| formula | case | method | remark | result |
|---|---|---|---|---|
| a-SiO2 terminated by OH at an areal density of 4.1 nm⁻² | band of the O-H stretch of hydrogen-bonded OH bonded to Si (the 2nd highest in wavenumber of 3 such; one mode per cell) at the reacting site before the step O-H* + (O)2Hf(NEtMe)2* → (O)3Hf(NEtMe)* + HNEtMe (earlier: Hf(NEtMe)4 binds at O-H and loses NEtMe as HNEtMe, then the grafted group loses NEtMe as HNEtMe to another O-H), cell covering 1.5 square nanometres | r2SCAN+rVV10 | one small patch, and a learned potential made the glass | bond length averaged over the stretching bonds 0.972 Å; Cartesian interatomic force constant along the bond 44.4 eV/Å²; H···O hydrogen bond distance 2.00 Å |
| Ru(0001), with a quarter layer of O in hcp hollows (2×2) | band of the antisymmetric C-H stretch of CH3 bonded to Al and Ru (one mode per cell) at the reacting site after the step AlMe3 → AlMe2* + Me*, cell covering 1.0 square nanometres | rev-vdW-DF2 | the product may have lower forms | bond length averaged over the stretching bonds 1.107 Å |
| Si(100)-(2×1):H with one H bonded to each Si of every dimer | band of the C-H stretch of CH bonded to two C (5 modes per cell) at the reacting site after the step Si-H* + SiPh(OMe)3 → Si-SiPh(OMe)2* + MeOH, cell covering 1.2 square nanometres | DFT-PBEsol | the product may have lower forms | bond length averaged over the stretching bonds 1.097 Å |
| Rh(111) with no preadsorbed species | band of the antisymmetric Ti-Cl stretch of Cl bonded to Rh and Ti (one mode per cell) at the reacting site after the step TiCl4 → TiCl3* + Cl*, cell covering 1.0 square nanometres | rev-vdW-DF2 | the product may have lower forms | bond length averaged over the stretching bonds 2.315 Å |
| β-Si3N4(0001) with surface densities of 6.0 nm⁻² for NH2 and 6.0 nm⁻² for NH | band of the Si-N stretch of NH2 bonded to Si (mixed with the motion of the slab's own bonds; the higher in wavenumber of 2 such; 3 modes per cell) at the reacting site after the step Ru(dmbd)(CO)3 → Ru(dmbd)(CO)2* + CO (dmbd = 2,3-dimethylbutadiene), cell covering 1.5 square nanometres | DFT-PBEsol | the product may have lower forms | bond length averaged over the stretching bonds 1.716 Å |
| Mo(110) with no preadsorbed species | band of the C-H stretch of CH3 bonded to Al and Mo (the lower in wavenumber of 2 such; one mode per cell) at the reacting site after the step AlHMe2 → AlMe2* + H*, cell covering 1.1 square nanometres | rev-vdW-DF2 | the product may have lower forms | bond length averaged over the stretching bonds 1.128 Å |
| hydroxylated α-Al2O3(0001), with 15.3 bridging OH per nm² | band of the Al-O stretch of OH bonded to two Al (one mode per cell) at the reacting site after the step O-SiMe3* + AlMe3 → O-AlMe2* + SiMe4 (earlier: SiMe3(NMe2) binds at O-H and loses NMe2 as HNMe2), 1.4 nm² cell | rev-vdW-DF2 | the product may have lower forms | bond length averaged over the stretching bonds 1.824 Å |
| hydroxyl-terminated monoclinic HfO2(-111) with 2.3 terminal and 2.3 bridged OH per nm² | band of the O-H stretch of hydrogen-bonded OH bonded to two Hf (one mode per cell) at the reacting site after the step O-H* + SiH3(NSi2H6) → O-SiH3* + disilazane, cell covering 1.3 square nanometres | r2SCAN+rVV10 | the product may have lower forms | bond length averaged over the stretching bonds 0.991 Å; Cartesian interatomic force constant along the bond 36.4 eV/Å²; H···O hydrogen bond distance 1.78 Å |
| bare amorphous InGaZnO4 | band of the antisymmetric C-H stretch of CH3 bonded to Ga (2 modes per cell) at the reacting site after the step AlMe2* → AlMe* + Me* (earlier: AlMe3 monomer dissociates at its bond to Me), 1.2 nm² cell | rev-vdW-DF2 | one small patch, and a learned potential made the glass; the product may have lower forms | bond length averaged over the stretching bonds 1.100 Å |
| W(110) with no preadsorbed species | band of the C-H stretch of CH3 bonded to Si and W (mixed with the antisymmetric C-H stretch of CH3 bonded to N; the higher in wavenumber of 2 such; 2 modes per cell) at the reacting site after the step SiMe3(NMe2) → SiMe3* + NMe2*, cell covering 1.1 square nanometres | DFT-PBEsol | the product may have lower forms | bond length averaged over the stretching bonds 1.103 Å |
| Ir(111) with no preadsorbed species | band of the symmetric Ir-Si stretch of SiH2 bonded to three Ir (mixed with the rock of SiH2 bonded to three Ir; bend of IrH bonded to 9 Ir and Si; one mode per cell) at the reacting site before the step SiH3* → SiH2* + H* (earlier: SiH4 dissociates at its bond to H), cell covering 1.0 square nanometres | r2SCAN+rVV10 | one H had left the Si atom beforehand, which the equation doesn't show | bond length averaged over the stretching bonds 2.335 Å; Cartesian interatomic force constant along the bond 9.1 eV/Å²; contrib. of named motion to band 36 % |